Simulation summary

polar orthorhombic (Pca21) ZrO2 with Ba on 3.12% of the cation sites and compensating vacancies on 1.56% of the O sites, (111) film at -3% biaxial strain, one quasi-random Zr31BaO63 cell, lowest unconstrained path found for polarization reversal in 32 formula units / PBEsol (remark: not checked against measurements) / switching barrier 17.5 meV per formula unit
polar orthorhombic (Pca21) HfO2 with Ce on 9.38% of the cation sites, stress-free, one quasi-random Hf29Ce3O64 cell, uniform polarization reversal through the tetragonal structure / r²SCAN (remark: not checked against measurements) / switching barrier 63.0 meV per formula unit / energy of the reversed state relative to the start, with the dopants left in place 3.3 meV per formula unit / spontaneous polarization (half the charge switched along c) 48.2 μC/cm²
polar orthorhombic (Pca21) HfO2 with Sn on 3.12% of the cation sites, stress-free, one quasi-random Hf31SnO64 cell, uniform polarization reversal with oxygen crossing the cation planes, through Pbcm / HSE06 on r2SCAN+rVV10 geometries (remark: not checked against measurements) / switching barrier 198.9 meV per formula unit
Y- and Nb-codoped o-HfO2 (Pca2₁), Y at 3.12% and Nb at 3.12% of the cation sublattice, stress-free, one quasi-random Hf30YNbO64 cell, uniform polarization reversal with oxygen crossing the cation planes, through Pbcm / HSE06 on r2SCAN+rVV10 geometries (remark: not checked against measurements) / switching barrier 193.0 meV per formula unit
wurtzite GaN with Mg on 16.7% of the cation sites and Zr on 16.7% of the cation sites, stress-free, one quasi-random Ga32Mg8Zr8N48 cell, uniform polarization reversal through the layered hexagonal structure / r2SCAN+rVV10 (remark: not checked against measurements) / switching barrier 229.6 meV per formula unit / energy of the reversed state relative to the start, with the dopants left in place -1.3 meV per formula unit / spontaneous polarization (half the charge switched along c) 118.8 μC/cm²
wurtzite-phase ZnO with an uncompensated oxygen vacancy concentration of 6.25% of O sites, stress-free, Zn48O45 cell, uniform polarization reversal through the layered hexagonal structure / r2SCAN+rVV10 (remark: not checked against measurements) / switching barrier 124.5 meV per formula unit / energy of the reversed state relative to the start, with the dopants left in place 0.0 meV per formula unit / spontaneous polarization (half the charge switched along c) 86.9 μC/cm²
ZrO2:Sc (Pca2₁, 18.8% cation-site substitution, 4.69% of O sites vacant for charge balance), stress-free, one quasi-random Zr26Sc6O61 cell, uniform polarization reversal with oxygen crossing the cation planes, through Pbcm / r²SCAN (remark: not checked against measurements; a more distorted form of the stress-free polar phase is lower) / switching barrier 143.7 meV per formula unit / energy of the reversed state relative to the start, with the dopants left in place 7.6 meV per formula unit / spontaneous polarization (half the charge switched along c) 68.5 μC/cm²
polar orthorhombic (Pca21) HfO2 with Mg on 3.12% of the cation sites and compensating vacancies on 1.56% of the O sites, (001) film at +1% biaxial strain, one quasi-random Hf31MgO63 cell, uniform polarization reversal with the polar and spacer layers swapping roles / r²SCAN (remark: not checked against measurements) / switching barrier 32.1 meV per formula unit / energy of the reversed state relative to the start, with the dopants left in place 13.9 meV per formula unit / spontaneous polarization (half the charge switched along c) 45.6 μC/cm²
In-substituted wurtzite Al0.83Sc0.17N (16.7% cation-site substitution), stress-free, one quasi-random Al32Sc8In8N48 cell, lowest unconstrained path found for polarization reversal in 48 formula units / r²SCAN (remark: not checked against measurements) / switching barrier 80.6 meV per formula unit
Hf0.5Zr0.5O2:La (Pca2₁, 6.25% cation-site substitution, 1.56% of O sites vacant for charge balance), (001) film at -1% biaxial strain, one quasi-random Hf15Zr15La2O63 cell, uniform polarization reversal with the polar and spacer layers swapping roles / r²SCAN (remark: not checked against measurements) / switching barrier 56.1 meV per formula unit / energy of the reversed state relative to the start, with the dopants left in place 33.6 meV per formula unit / spontaneous polarization (half the charge switched along c) 46.8 μC/cm²
HfO2:Ca (Pca2₁, 3.12% cation-site substitution, 1.56% of O sites vacant for charge balance), (111) film at -3% biaxial strain, one quasi-random Hf31CaO63 cell, lowest unconstrained path found for polarization reversal in 32 formula units / LDA (remark: not checked against measurements; the path passes a structure below both polar states) / switching barrier 23.2 meV per formula unit
wurtzite GaN with Sc on 25% of the cation sites, (0001) film at -2% biaxial strain, one quasi-random Ga36Sc12N48 cell, lowest unconstrained path found for polarization reversal in 48 formula units / r2SCAN+rVV10 (remark: not checked against measurements) / switching barrier 103.4 meV per formula unit
polar orthorhombic (Pca21) Hf0.5Zr0.5O2 with Y on 6.25% of the cation sites and Ta on 6.25% of the cation sites, stress-free, one quasi-random Hf14Zr14Y2Ta2O64 cell, uniform polarization reversal through the tetragonal structure / PBEsol (remark: not checked against measurements) / switching barrier 50.7 meV per formula unit / energy of the reversed state relative to the start, with the dopants left in place -3.8 meV per formula unit / spontaneous polarization (half the charge switched along c) 53.7 μC/cm²
(Ca, Zr)-codoped w-GaN with Ca on 25% and Zr on 25% of cation sites, stress-free, one quasi-random Ga24Ca12Zr12N48 cell, lowest unconstrained path found for polarization reversal in 48 formula units / LDA (remark: not checked against measurements) / switching barrier 36.2 meV per formula unit
polar Pca2₁ Hf0.5Zr0.5O2 with cation-site Nb and anion-site N fractions of 12.5% and 6.25% respectively, stress-free, one quasi-random Hf14Zr14Nb4O60N4 cell, uniform polarization reversal through the tetragonal structure / r²SCAN (remark: not checked against measurements; the tetragonal structure is distorted) / switching barrier 52.8 meV per formula unit / energy of the reversed state relative to the start, with the dopants left in place -1.9 meV per formula unit / spontaneous polarization (half the charge switched along c) 52.3 μC/cm²
Hf0.5Zr0.5O2:Ga (Pca2₁, 6.25% cation-site substitution, 1.56% of O sites vacant for charge balance), (111) film at -1% biaxial strain, one quasi-random Hf15Zr15Ga2O63 cell, uniform polarization reversal with oxygen crossing the cation planes, through Pbcm / r2SCAN+rVV10 (remark: not checked against measurements) / switching barrier 133.1 meV per formula unit / energy of the reversed state relative to the start, with the dopants left in place 6.4 meV per formula unit / spontaneous polarization (half the charge switched along c) 70.9 μC/cm² / spontaneous polarization (normal to the film) 41.9 μC/cm²
polar orthorhombic (Pca21) Hf0.5Zr0.5O2 with Y on 6.25% of the cation sites, Ga on 6.25% of the cation sites and compensating vacancies on 3.12% of the O sites, stress-free, one quasi-random Hf14Zr14Y2Ga2O62 cell, lowest unconstrained path found for polarization reversal in 32 formula units / r2SCAN+rVV10 (remark: not checked against measurements) / switching barrier 44.4 meV per formula unit
wurtzite ZnO with Mg on 50% of the cation sites, (0001) film at +1% biaxial strain, one quasi-random Zn24Mg24O48 cell, uniform polarization reversal through the layered hexagonal structure / r²SCAN (remark: not checked against measurements) / switching barrier 123.1 meV per formula unit / energy of the reversed state relative to the start, with the dopants left in place 0.0 meV per formula unit
La-substituted wurtzite Al0.75Sc0.25N (2.08% cation-site substitution), stress-free, one quasi-random Al35Sc12LaN48 cell, uniform polarization reversal through the layered hexagonal structure / LDA (remark: not checked against measurements) / switching barrier 101.7 meV per formula unit / energy of the reversed state relative to the start, with the dopants left in place 11.9 meV per formula unit / spontaneous polarization (half the charge switched along c) 116.4 μC/cm²
Hf0.5Zr0.5O2:Al (Pca2₁, 6.25% cation-site substitution, 1.56% of O sites vacant for charge balance), (001) film at -1% biaxial strain, one quasi-random Hf15Zr15Al2O63 cell, uniform polarization reversal with the polar and spacer layers swapping roles / r²SCAN (remark: not checked against measurements) / switching barrier 38.9 meV per formula unit / energy of the reversed state relative to the start, with the dopants left in place 24.5 meV per formula unit / spontaneous polarization (half the charge switched along c) 43.2 μC/cm²
Al-substituted wurtzite Ga0.75Sc0.25N (8.33% cation-site substitution), stress-free, one quasi-random Ga32Sc12Al4N48 cell, uniform polarization reversal through the layered hexagonal structure / PBEsol (remark: not checked against measurements) / switching barrier 231.8 meV per formula unit / energy of the reversed state relative to the start, with the dopants left in place 0.1 meV per formula unit
ZrO2:Sr (Pca2₁, 3.12% cation-site substitution, 1.56% of O sites vacant for charge balance), (001) film at +2% biaxial strain, one quasi-random Zr31SrO63 cell, uniform polarization reversal with the polar and spacer layers swapping roles / r²SCAN (remark: not checked against measurements) / switching barrier 14.7 meV per formula unit / energy of the reversed state relative to the start, with the dopants left in place 11.9 meV per formula unit / spontaneous polarization (half the charge switched along c) 38.1 μC/cm²
wurtzite AlN with Y on 16.7% of the cation sites, (0001) film at -2% biaxial strain, one quasi-random Al40Y8N48 cell, uniform polarization reversal through the layered hexagonal structure / r2SCAN+rVV10 (remark: not checked against measurements) / switching barrier 535.0 meV per formula unit / energy of the reversed state relative to the start, with the dopants left in place 7.5 meV per formula unit
ZrO2:Si (Pca2₁, Si on 6.25% of cation sites), (001) film at -2% biaxial strain, one quasi-random Zr30Si2O64 cell, uniform polarization reversal with the polar and spacer layers swapping roles / r2SCAN+rVV10 (remark: not checked against measurements; the path passes a structure below both polar states) / switching barrier 10.8 meV per formula unit